Calculated properties

Q: What does SevenNet-0 (machine-learned potential) give for Ba3Ca3GaBiO2 in P-4m2?
A: The ΔHf is -1.5 eV atom⁻¹.

Task: estimate the MACE-MPA-0 (machine-learned potential) result for NiAl2 in I4/mmm.
Answer: ΔHf -0.4 eV atom⁻¹

Task: estimate the vdW-DF2 result for ordered Sn0.75Si0.25O2 in R-3 (remark: doubtful: it includes the strain energy of another functional's geometry).
Answer: ΔHf -1.6 eV atom⁻¹

Task: estimate the RPBE result for CuNi3In2 in P-6m2.
Answer: ΔHf -0.1 eV atom⁻¹

Q: What does PBE give for PdNiGe2 in Pmn21?
A: The ΔHf is -0.3 eV atom⁻¹.

Task: estimate the PBE result for CuSc2Al3O8 in P1.
Answer: ΔHf -2.8 eV atom⁻¹

Task: estimate the r2SCAN result for GeSi3C3Sn in P3m1 (remark: doubtful: it includes the strain energy of another functional's geometry).
Answer: ΔHf 0.2 eV atom⁻¹

Q: What does PBE+D3(BJ) give for Si3Ge8C in Pm (remark: doubtful: it includes the strain energy of another functional's geometry)?
A: The ΔHf is 0.2 eV atom⁻¹.

Task: estimate the PBEsol result for ordered Ti0.25Zr0.75O2 in C222 (remark: doubtful: it includes the strain energy of another functional's geometry).
Answer: ΔHf -3.4 eV atom⁻¹

Task: estimate the PBEsol result for TaNbSb2O10 in Pm.
Answer: ΔHf -2.0 eV atom⁻¹

Q: What does PW91 give for Ti4MoCN4 in R3m?
A: The ΔHf is -1.6 eV atom⁻¹.

Q: What does AM05 give for Sr5Re5Si6 in Cm (remark: doubtful: it includes the strain energy of another functional's geometry)?
A: The ΔHf is 0.1 eV atom⁻¹.

Task: estimate the PBEsol+SOC result for W2CSi in R-3m (remark: doubtful: it includes the strain energy of another functional's geometry).
Answer: ΔHf 0.1 eV atom⁻¹

Q: What does r2SCAN give for MgPd2Sn2 in P4/nmm (remark: doubtful: it includes the strain energy of another functional's geometry)?
A: The ΔHf is -0.3 eV atom⁻¹.

Q: What does r2SCAN give for NbTiV2Si4 in Pmmm (remark: doubtful: it includes the strain energy of another functional's geometry)?
A: The ΔHf is -0.4 eV atom⁻¹.

Task: estimate the MACE-MPA-0 (machine-learned potential) result for ordered Nb0.5Ta0.5MoS4 in Imm2 (remark: doubtful: it includes the strain energy of another functional's geometry).
Answer: ΔHf -0.9 eV atom⁻¹